La4YAu5 in P4/mmm, no. 123, (101) face, 14.4-Å-thick slab
functional: r²SCAN+SOC
work function: 3.3 eV

MgYAuCu, slab cut parallel to the (110) plane, thickness t ≈ 7 Å
functional: optB88-vdW
remark: doubtful
density of states within about 0.2 eV of the Fermi level: 0.539 states/eV per atom

KBPO4F in Cc, no. 9, neutral missing P atom (VP), 48-atom supercell, referenced to the pure elements
functional: TM
remark: doubtful: it includes the strain energy of another functional's geometry
formation energy: 11.3 eV

Ca2Rh3AgO8 in R3m, no. 160, neutral missing Ca atom (VCa) (6-fold site), calculated in a cell of 56 atoms
functional: r²SCAN+D3(BJ)-ATM
net spin moment of the cell: 2 μB
largest spin moment on one atom: 0.403 μB

In3Ga3Al2P2As6 in C2
functional: r²SCAN
hole mass (harmonic mean over directions): 0.169 m_e
energy of mixing from In3AlPAs3 and Ga3AlPAs3 in the Pmm2 structure: 7.964 meV/atom

CsAgPSe3 in P2_1/c, no. 14, neutral missing Se atom (VSe) (site 3 of 3), calculated in a cell of 24 atoms
functional: r²SCAN
largest shift of a host atom: 0.745 Å

PtS2 in Fd-3m, no. 227, (001) face, 12.5-Å-thick slab
functional: HISS+SOC
calculated smallest direct gap: 1.354 eV

half-Heusler ThRhSb, (110) face, 11.7-Å-thick slab
functional: HSEsol
calculated smallest direct gap: 0.545 eV

Zr2Ta2WC5 in C2/m, no. 12, neutral missing Zr atom (VZr), calculated in a cell of 30 atoms
functional: r²SCAN
mean outward shift of the defect site's first shell of neighbours: 0.046 Å
largest shift of a host atom: 0.159 Å

α-AgVO3 in C2/c, (001) surface, 7.9 Å film
functional: r²SCAN
electron affinity: 4.8 eV

Hg3STe2 in Cmc21, (100) surface, 6.7 Å film
functional: HSE03
remark: doubtful: it includes the strain energy of another functional's geometry
surface energy: 0.1 J/m2

TaSe2 in Cm, no. 8, Si on the Se site (SiSe) (site 1 of 2), substitution level 1/24
functional: LDA
density of states within about 0.4 eV of the Fermi level: 0.525 states/eV per atom

W2Al, slab cut parallel to the (11-20) plane, slab thickness ca. 13 Å, Miller indices {110} referred to the underlying cubic lattice
functional: r²SCAN
density of states within about 0.2 eV of the Fermi level: 0.600 states/eV per atom

TiNiSi in P-62m, no. 189, (10-10) face, 10.5-Å-thick slab
functional: BEEF-vdW
density of states within about 0.2 eV of the Fermi level: 0.776 states/eV per atom

Mg3CdZn2S6 in Cm, no. 8, Bi on the Mg site (BiMg) (site 1 of 3), substitution level 1/9
functional: r²SCAN+D3(BJ)
substitution energy: 4.4 eV

FeCo5Ni12 in Cmmm, no. 65
functional: r²SCAN
lattice constant a: 10.45 Å
lattice constant b: 10.56 Å
lattice constant c: 3.460 Å
density: 9.168 g/cm³
mean distance to the nearest neighbour: 2.449 Å
shortest distance between two atoms: 2.431 Å